DFT results

Compound	Symmetry	System	Theory	Remark	Result
orthorhombic ScRuSi	-	r2SCAN structure, axes b < a < c	r2SCAN + SOC + Boltzmann transport with a constant mean free path	the same calculation in r2SCAN missed its lab check; so anisotropic that a polycrystal's value can lie far from the mean	ordinary R_H at 295 K (H ∥ a, low-field limit, negative if electron-like) 3.37 ×10⁻¹⁰ m³/C; ordinary Hall coefficient R_0 at 295 K in a weak field parallel to b (negative for electron-like carriers) 4.21 ×10⁻¹⁰ m³/C; ordinary Hall resistivity per unit field ρ_H/B at 295 K for weak B along c (negative for electron-like conduction) 4.65 ×10⁻¹⁰ m³/C; ordinary Hall coefficient R_0 in the weak-field limit at 295 K, averaged over directions (negative for electron-like carriers) 4.08 ×10⁻¹⁰ m³/C
unsupported 8-cation-layer (101) slab cleaved from ferroelectric o-HfO2 (Pca21)	-	polar axis c, with 1 × (O replaced by 2 F) on each face per 36 Å² cell	PBEsol on r2SCAN+rVV10 geometries	not checked against measurements; it may have no barrier to the lower form; only metastable	difference in vacuum energy level, positively poled face minus negatively poled face -2.14 eV
elementary step *Al(acac) → *Al + *acac over Ru(0001)	-	acac: acetylacetonate	r2SCAN+rVV10//rev-vdW-DF2	the same calculation in rev-vdW-DF2 missed its lab check; DFT didn't follow the whole path	barrier height from the adsorbed reactant to the transition state 1.36 eV
bare GaAs(110) surface	-	C atom (bonded to 2 H, C and S) of intact adsorbed EtSH, coverage 0.74 per nm²	PBEsol ΔSCF on r2SCAN+rVV10 geometries	not checked against measurements; less sure, as electrons probably drifted into a level that the hole pulls down	core-level C 1s binding-energy shift (relative to C bonded to 2 H, C and S in gaseous EtSH) -0.88 eV
gas-phase reaction GaCl2(NMe2) → GaCl2 + NMe2	-	-	PBE0-D3(BJ)	not checked against measurements	bond dissociation enthalpy (BDE) at 298 K 294.1 kJ mol⁻¹; entropy of reaction, ΔS_rxn (T = 298 K, P = 1 bar) 189 J/(mol K)
gas-phase reaction Zn(NMe2)2 + NH3 → Zn(NH2)(NMe2) + HNMe2	-	-	ωB97M-V//PBE0-D3(BJ)	not checked against measurements; the barrier from the reactants' complex may be much higher	one-step enthalpic barrier at 298 K, measured from the isolated reactants 3.8 kJ mol⁻¹; one-step Gibbs free energy barrier at 298 K and 1 bar relative to the separated reactants 48 kJ mol⁻¹; one-step Gibbs free energy barrier at 500 K and 1 bar relative to the separated reactants 78 kJ mol⁻¹; one-step Gibbs free energy barrier at 700 K and 1 bar relative to the separated reactants 107 kJ mol⁻¹
helium–chromium neutral-atom pair in isolation	-	lowest electronic state found, relative to the separate atoms	scalar-relativistic CCSD(T)	not checked against measurements	interatomic potential at 2.2 Å 0.282 eV; interatomic potential at 2.4 Å 0.191 eV; interatomic potential at 2.6 Å 0.127 eV; interatomic potential at 2.8 Å 0.082 eV
bare alpha-Al2O3 (0001)	-	surface O atom (bonded to H and 3 Al; 0.1 Å below the adsorbate-free surface's top heavy atom) beside reacted HCl (split into Cl (on Al) and H (on O)), coverage 0.73 per nm²	PBEsol ΔSCF on r2SCAN+rVV10 geometries	its lab check passed, but had no case like this; other products may be lower	O 1s XPS binding energy referred to the vacuum level of the surface before adsorption and calibrated to a single measured peak 537.95 eV; O 1s binding energy shift relative to the substrate peak 2.49 eV
wurtzite gallium nitride	P6_3mc, hexagonal	nearest-neighbor V_Ga–As_N pair, net spin 1 μB at charge 0 and 0 μB at charge -1	HSE	the same atoms are lower as another defect; it has rearranged away from the named sites; the carrier changes its orbital on the way; one vibration describes it poorly; one charge is never the lowest (negative U); such barriers missed their lab check, and real ones can be far lower	Marcus electron-capture barrier, q = 0 0.21 eV
TaN	P-6m2	dissolved Cu, rich limits set by the pure elements or spontaneous vacancies, ignoring other compounds	optB86b-vdW on r2SCAN geometries	the same calculation in r2SCAN missed its lab check	equilibrium activation energy Q for diffusion via Ta vacancies in the Ta-rich limit, measured from its lowest-energy site 6.12 eV; equilibrium E_a for Ta-vacancy-assisted diffusion from the ground-state site, N-rich 3.45 eV
gas-phase ligand-exchange reaction Pt(CH3)2(CO)2 + Zn(C2H5)2 → Pt(C2H5)(CH3)(CO)2 + Zn(C2H5)(CH3)	-	-	PBE0-D3(BJ)//ωB97X-D3(BJ)	not checked against measurements	ΔH_rxn at 298 K -10.8 kJ mol⁻¹
the gas-phase reaction FeF3 → FeF2 + F	-	-	ωB97M(2)//PBE0-D3(BJ)	-	bond dissociation enthalpy (BDE) at 298 K 328.7 kJ mol⁻¹
amorphous InGaZnO4 of low density (4.75 g/cm³)	-	O atom (bonded to 1 Ga and 2 Zn; 2.88 Å from the defect) at interstitial H (charge -1; as a hydroxyl; nearest metals Ga at 2.4 Å, Ga at 2.5 Å, Zn at 2.5 Å, Zn at 3.2 Å and In at 3.4 Å)	HSE06 on r2SCAN geometries	such values missed their lab check; a learned potential made the glass; metals trap two of the electrons, and in HSE06 such forms are almost never as stable as charge +1; includes a lasting rearrangement of the glass	C_Q(¹⁷O) 5.28 MHz
free-standing (101) slab of nonpolar orthorhombic (Pbcn) Hf0.5Zr0.5O2 with 12 cation layers	-	indexed on a 4.9 × 5.7 × 5.2 Å cell, Hf and Zr in alternate planes, bare	r2SCAN+rVV10	not checked against measurements	avg. bond length (cation layer no. 1 from the higher-vacuum-level surface) 2.108 Å; avg. bond length (cation layer no. 2 from the higher-vacuum-level surface) 2.117 Å; avg. bond length (cation layer no. 3 from the higher-vacuum-level surface) 2.087 Å; avg. bond length (cation layer no. 4 from the higher-vacuum-level surface) 2.088 Å; avg. bond length (cation layer no. 5 from the higher-vacuum-level surface) 2.086 Å; avg. bond length (cation layer no. 6 from the higher-vacuum-level surface) 2.089 Å
gaseous In(NMe3)	-	name: (trimethylamine)indium	PBE0-D3(BJ)//ωB97X-D3(BJ)	not checked against measurements	vertical IP 4.79 eV; first adiabatic ionization energy 4.77 eV
polar o-phase of ZrO2 (space group Pca2_1) doped with V at 12.5% of cation sites and charge-balanced by vacancies on 3.12% of cation sites	-	stress-free, one quasi-random Zr27V4O64 cell	HSE	not checked against measurements; the polar phase is strongly distorted	a-axis lattice constant 5.338 Å; b-axis lattice parameter 5.016 Å; lattice constant c 5.087 Å
copper (Cu)	Fm-3m, cubic	interstitial B paired with interstitial O, 108-site supercell, 2.81 Å apart, sharing 2 host neighbours, B beside 6 Cu, O beside 6 Cu	PBEsol on rescaled r2SCAN geometries	not checked against measurements; the lone B has another site of nearly the same energy	E_b (positive if bound) -0.123 eV
isolated tantalum atom on a free-standing hexagonal BN monolayer with a quadruple vacancy, formed by removing one N atom and the three atoms bonded to it	-	-	RPBE on r2SCAN+rVV10 geometries	the same calculation in r2SCAN+rVV10 missed its lab check	binding strength at the deepest site, measured from the isolated atom (positive if bound) 11.90 eV; energy at the most stable site relative to an adatom on the pristine sheet -11.80 eV
H-covered AlN(0001)	-	reaction SiH4(g) + H* → SiH3* + H2(g) (exchange with a surface group; the molecule's H atom bonds to the surface group's H atom, and the rest of the molecule stays on the surface) at a surface Al atom, H on three top atoms in four, 1.00 nm² cell	transition-state theory on rev-vdW-DF2//r2SCAN+rVV10	not checked against measurements	base-10 logarithm of the per-site rate (s⁻¹, per free site) of barrier crossing from the gas at 1 Torr and 1100 °C 2.1; base-10 logarithm of the per-site rate (s⁻¹, per free site) of barrier crossing from the gas at 1 Torr and 1350 °C 2.4; base-10 logarithm of the per-site rate (s⁻¹, per free site) of barrier crossing from the gas at 1 Torr and 1600 °C 2.6; log₁₀ of the first-order rate constant for reaction from the adsorbed state, in s⁻¹, at 1100 °C 8.1; log₁₀ of the first-order rate constant for reaction from the adsorbed state, in s⁻¹, at 1350 °C 8.7; log₁₀ of the first-order rate constant for reaction from the adsorbed state, in s⁻¹, at 1600 °C 9.1
diamond cubic Si	Fd-3m	C on Si's site next to interstitial N, in its lowest form at each charge	r²SCAN	-	defect relaxation volume in charge state +1 at E_F = E_VBM -18.1 Å^3; Ω_rel for q = +1 with E_F at the conduction-band minimum -20.9 Å^3; lowest (most negative or least positive) strain derivative of the formation energy among defect orientations, (001) biaxial tension, charge state +1, Fermi level at the valence band maximum 46 meV/%; largest (most positive) strain derivative of the formation energy among defect orientations, (001) biaxial tension, charge state +1, Fermi level at the valence band maximum 323 meV/%; lowest slope of formation energy vs. tensile strain among defect orientations, uniaxial stress along [110], charge +1, Fermi level at the valence band maximum 9 meV/%; max ∂E_form/∂ε for [110] uniaxial stress, tension positive, maximum taken over orientations, charge state q = +1, ε_F = VBM 219 meV/%
aqueous [Cu(C2H3O2)(H2O)5]⁺	-	octahedral, doublet, ligand bound by 1 carboxyl O; ligand, in any protonation state: acetate	B3LYP-D4/C-PCM with no outer waters	-	r(Cu–O_carboxyl) 1.958 Å; shortest Cu–O(water) distance 2.025 Å; length of the longest copper–water bond 2.365 Å
product complex for the gas-phase ligand-exchange reaction GeCl4 + Al(C2H5)3 → GeCl3CH2CH3 + Al(C2H5)2Cl	-	singlet	PBE0-D3(BJ)//ωB97X-D3(BJ)	not checked against measurements	relative enthalpy ΔH at 298 K (isolated reactants taken as zero) -181.6 kJ mol⁻¹
hydrogenated amorphous silicon carbonitride (SiCN:H) with 39% H (modelled as Si36N22C28H54)	-	reaction Si-N + NH3 → Si-NH2 + H-N of one molecule with one Si-N bond, at one 1.72 Å bond picked as typical, with the attacked Si bonded to 2 N and 2 C, and the leaving N to 3 Si at angles of 113° and 121° to the bond	r2SCAN+rVV10	the glass is a bond-switching model; the attacked bond doesn't fully break; a higher saddle may lie on the way	theoretical Γ-point band gap of the cell at the transition state 3.81 eV
dissociative attachment process e + SiBr2 → Br⁻ + SiBr in the gas phase	-	-	PBE0-D3(BJ)//ωB97X-D3(BJ)	not checked against measurements	thermochemical threshold E_th(0 K) 0.43 eV